Simulation summary

KRh2SbP (space group I4mm) / r2SCAN / calculated band gap E_g 0.0 eV
Cs3(B12H12)I (space group R-3m) / r2SCAN / B–H nearest-neighbor distance 1.20 Å / Cs–H nearest-neighbor distance 3.18 Å / H–I nearest-neighbor distance 3.66 Å
Na2NpGeO6 (space group P42/m) / r2SCAN / absolute value of the spin moment μ_S at the Np site (SOC included) 0.77 μB / total m_s (with SOC) 0.93 μB per formula unit
TlCoCl3 (space group Pbca) / r²SCAN+U / absolute value of the spin moment μ_S at the Co site (SOC included) 2.66 μB
LaMn6Al6 (space group Imm2) / r2SCAN (remark: metallic, and in good metals electrons carry most of the heat) / ratio of bulk to shear moduli (K/G) 1.13 / longitudinal sound velocity 5.94 km/s / transverse speed of sound 3.79 km/s / average acoustic velocity 4.16 km/s / Debye temperature θ_D 488 K / minimum lattice thermal conductivity 1.2 W/(m·K)
La4C2Br5 (space group Immm) / r²SCAN+rVV10 / mean Bader effective charge Q_B of La 1.66 e / mean Bader effective charge Q_B of C -1.40 e / mean Bader effective charge Q_B of Br -0.77 e
LaAg5S4 (space group C2/m) / r2SCAN / formation energy from the elements -0.7 eV per atom
Ba2AlS4 (space group P-1) / r²SCAN+rVV10 / mean Ba Bader volume 26.5 Å^3 / mean Al Bader volume 5.2 Å^3 / mean S Bader volume 32.6 Å^3